Simulation summary

RPBE//rev-vdW-DF2 gives the elementary step cyclo[CH2CH2CH2CH2CH2]* → cyclo[CH2CH2CH2CH2CH]* + H* on ScSi(010) (Sc/Si termination, lattice parameters c < a < b) (remark: not checked against measurements) a reaction energy (each species adsorbed separately) of 0.17 eV. harmonic transition-state theory on RPBE//rev-vdW-DF2 predicts that the reaction CCHCHCHCCHCHC* + O* → CCHCHCCCHCHC* + OH* on Pt(111) has a log10 of the forward rate constant in s⁻¹ (200 °C, per site at unit coverages) of 5.7, a log10 of the forward rate constant in s⁻¹ (300 °C, per site at unit coverages) of 7.0, a log10 of the forward rate constant in s⁻¹ (400 °C, per site at unit coverages) of 7.9 and a log10 of the backward rate constant in s⁻¹ (300 °C, per site at unit coverages) of 3.3. r²SCAN gives a freestanding 0.47-nm-diameter nanowire oriented along the [100] direction of hafnium disilicide (HfSi2) (space group Cmcm, #63) (4 atoms/cell, cell formula HfSi3) (remark: magnetic here, unlike the bulk, perhaps spuriously) a density of states at the Fermi level of 0.429 states/(eV atom). PBEsol gives Pca2₁ HfO2 with Al on 6.25% and Nb on 6.25% of the cation sites ((001) film with εxx = εyy = 0% in the film plane, one Hf28Al2Nb2O64 SQS supercell, all polar units switched together via the tetragonal phase) (remark: not checked against measurements; the tetragonal structure is distorted) a switching barrier of 51.6 meV per formula unit, an energy of the reversed state relative to the start, with the dopants left in place of 3.2 meV per formula unit and a spontaneous polarization (half the charge switched along c) of 49.8 μC/cm². PBEsol on rescaled r2SCAN geometries gives chlorine at an interstitial site (Cl_i) in titanium monoaluminide (TiAl) (space group P4/mmm, #123) (HCl/H2 atmosphere at 1 bar per gas, in the absence of compound formation) (remark: not checked against measurements; run without spin, though r2SCAN would give the crystal moments) a log10 of the solubility in Cl atoms per host atom (100 °C) of -39.6, a log10 of the solubility in Cl atoms per host atom (400 °C) of -24.4 and a log10 of the solubility in Cl atoms per host atom (800 °C) of -17.2. LC-ωPBE-D3(BJ)/SMD//B3LYP-D4 gives the aqueous cleavage of the Si-Si bond of SiH(SiH3)2-SiH3 (a cluster model of silicon) by OH⁻ (3 further explicit waters, etchant at 1 mol/L, associative path) (remark: this method missed its lab check; the change with temperature is unreliable) a log10 of the Eyring rate per bond in s⁻¹ (80 °C, 1 mol/L of etchant) of 0.3. TASK predicts that extra H atom at an interstitial site near the amorphous Y2O3/amorphous SiO2 interface (on the a-SiO2 side, 2.0 Å from interface 1, bonds: 1 O at charge +1, 1 Si at charge -1) (remark: one site in one model; a metastable level in HSE06; includes a wider rearrangement of the stack; the H stays a proton, with its electrons on the stack's own atoms; the same calculation in HSE06 missed its lab check) has a transition level above valence band of amorphous Y2O3 (+1/0) of 4.22 eV. r2SCAN+rVV10 predicts that one Si atom on free-standing monolayer h-BN with a single B vacancy whose 3 rim atoms are replaced by O (remark: r2SCAN+rVV10 missed the one such barrier measured; bonds of the sheet break open; the atom probably desorbs more easily than it passes) has a barrier to pass through the sheet from where it lands of 2.11 eV. optB88-vdW//rev-vdW-DF2 gives Ni(CO)3 adsorbed on Si-terminated NiSi2(111) with 15.6 × 10¹⁴ atoms/cm² of predeposited Si (surface cell area 1.15 nm²) (remark: the same calculation in rev-vdW-DF2 missed its lab check on clean surfaces; it binds differently on the clean surface) a change in adsorption energy from the clean surface (positive if weaker) of 0.11 eV. r2SCAN+rVV10 predicts that the band of the symmetric Al-C stretch of CH3 bonded to Al (one mode per cell) at the reacting site after the step Si-H* + AlMe3 → Si-AlMe2* + CH4 on hydrogen-terminated silicon (100)-(2×1) with one hydrogen atom at each end of every dimer (cell area 1.2 nm²) (remark: the product may have lower forms) has a harmonic wavenumber of 582 cm-1. harmonic transition-state theory on RPBE//rev-vdW-DF2 predicts that the surface reaction Mo(NH3)(PF3)2(ads) → Mo(PF3)2(ads) + NH3(ads) on Mo/N-terminated β-Mo2N(001) has a log10 of the forward rate constant in s⁻¹ (200 °C) of 8.7, a log10 of the forward rate constant in s⁻¹ (300 °C) of 9.5 and a log10 of the forward rate constant in s⁻¹ (400 °C) of 10.0. rev-vdW-DF2 predicts that an ordered monolayer of the thiol C6H5F9S (R-SH → RS* + ½ H2, R = 1H,1H,2H,2H-perfluorohexyl) on pristine Ru(0001) (surface density 3.17 molecules per nm², 2 in each cell) (remark: this kind of calculation missed its lab check) has a monolayer thickness (from the uncoated surface's top atom to the molecules', not counting H) of 8.8 Å. HSE06 on r2SCAN geometries gives an O atom (bonded to 3 In and 1 Zn; 3.53 Å from the defect) at interstitial H (charge -1; as a hydroxyl; nearest metals Zn at 2.3 Å, Zn at 2.4 Å, Ga at 2.5 Å, Ga at 2.6 Å and Zn at 2.7 Å) in amorphous phase of In-Ga-Zn-O with 2:3:1 cation stoichiometry (remark: such values missed their lab check; a learned potential made the glass; metals trap two of the electrons, and in HSE06 such forms are almost never as stable as charge +1) a quadrupole coupling C_Q of ¹⁷O of -2.15 MHz. r²SCAN predicts that Mn replacing Re at the I2 fault, (0001) plane, in rhenium (Re) (space group P6_3/mmc, #194) has a Bader charge of Mn (on the site nearest the fault plane) of 0.54 e, a distance from Mn to its nearest atom (on the site nearest the fault plane) of 2.726 Å, a Bader charge of Mn (far from the fault) of 0.54 e, a distance from Mn to its nearest atom (far from the fault) of 2.726 Å and a relaxation volume (far from the fault) of -1.6 Å³. r2SCAN+rVV10 on rev-vdW-DF2 geometries gives an ordered monolayer of the carboxylic acid C13H10O2 (R-COOH → RCOO* + H*, R = biphenyl-4-yl, H* on a surface anion) on pristine (110) surface of rutile TiO2 (remark: not checked against measurements; sensitive to the slab's thickness; a small difference, which magnifies errors) a reaction energy per added molecule (on going from 2.61 to 3.49 per nm², negative if favourable) of -2.0 eV. optB88-vdW//rev-vdW-DF2 predicts that the reaction N2O* → N2* + O* on Ir(111) precovered with 3.1 acac per nm² (1.61 nm² cell, acac: acetylacetonate) (remark: the same calculation in rev-vdW-DF2 missed its lab check on clean surfaces' barriers; the layer rearranges into a lower form than its reference; the layer has a lower arrangement that the search missed; the search may have missed a lower arrangement of the layer) has a reverse activation barrier from the separately adsorbed products of 1.66 eV. RPBE//rev-vdW-DF2 gives the reaction Co(iPr-amd)2* → Co(iPr-amd)* + iPr-amd* on Si-terminated CoSi2(111) (iPr-amd: N,N'-diisopropylacetamidinate) (remark: may be bound too weakly, as this method favours another spin) an energy of the transition state relative to the gas-phase reactant of 1.10 eV. LDA gives layered hexagonal (held flat) AlN with Zn on 8.33% of the cation sites and Zr on 8.33% of the cation sites (clamped to the wurtzite phase's (0001) plane at +1% biaxial strain, one quasi-random Al40Zn4Zr4N48 cell) (remark: not checked against measurements) an energy relative to the wurtzite film of 261.0 meV per formula unit. RPBE on r2SCAN+rVV10 geometries gives a wurtzite-phase ZnO(0001) layer between two copper (111) contacts held at the same potential (8 cation layers thick, fcc Cu strained to match the film, abrupt interfaces, single domain) (remark: the same calculation in r2SCAN+rVV10 missed its lab check; sensitive to the k-mesh; a band edge is near the Fermi level in r2SCAN+rVV10, so carriers may spill into the film; includes any change in the interface's bonding) a change in the electron barrier on polarization switching (pointing away from the electrode minus toward it) of -0.47 eV. PBE0-D3(BJ)/SMD//B3LYP-D4 gives the aqueous Cd(OH)(H2O)2-SeH + OH⁻ reaction (Cd–Se cleavage, CdSe cluster model) (with 3 extra water molecules treated explicitly, 1 mol L⁻¹ etchant, via hydrolysis) (remark: this method missed its lab check; the metal has fewer neighbors than in many solids, so may react far more easily than its film; the metal may hold too few waters; ωB97M-V's barriers on metals are below measured ones) a Gibbs energy barrier at 25 °C (largest rise from the reactants or any minimum reached first) of 62.1 kJ/mol and a log10 of the Eyring rate per bond in s⁻¹ (25 °C, 1 mol/L of etchant) of 1.9. PBEsol on HSE06 geometries gives Ag on Zn's site next to F on O's site in wurtzite ZnO (space group P63mc) (charge +1, spin 1/2, about Cs symmetry, nucleus: Ag with 3 O at 2.05 to 2.14 Å, part of the defect and with the most spin) a net spin on the atom (in its Voronoi cell) of 0.327 electrons. r²SCAN predicts that an ordered substitutional alloy with Be occupying 1/16 of the Ge sites in germanium (Ge) (space group Fd-3m, #227) (neutral Ge15Be supercell, space group F-43m, (111)[11-2] shear, all other stress components relaxed) has a true shear stress (at 21% shear strain) of 5.44 GPa, a true shear stress (at 24.5% shear strain) of 5.90 GPa, a true shear stress (at 28% shear strain) of 6.17 GPa, a true shear stress (at 31.5% shear strain) of 6.29 GPa, a true shear stress (at 35% shear strain) of 6.38 GPa and a true shear stress (at 38.5% shear strain) of 6.33 GPa. r²SCAN gives phosphorus on the selenium site (PSe) in MgZn3Se4 (space group P-43m, #215) (chemically ordered alloy) a Bader charge of the P atom (defect charge +2) of -0.42 e, a Bader charge of the P atom (defect charge +1) of -0.74 e and a Bader charge of the P atom (defect charge -1) of -1.22 e. rev-vdW-DF2 gives a vacancy of Sn beside an adatom of H in free-standing monolayer 1T-SnS2 (remark: not checked against measurements) a binding energy (positive if they attract) (between neutral defects) of 1.31 eV.